DFT (PBEsol) predicts that CaTi2O5 (C2) has a mean electron mass of 1.24 electron masses. HSE06 hybrid DFT predicts that In<sub>5</sub>As<sub>2</sub>Sb<sub>3</sub> (Imm2) (-1.5% (001) biaxial strain) has an energy relative to the unstrained cell of 3.306 meV/atom and a mean in-plane stress, positive in tension of -1.115 GPa.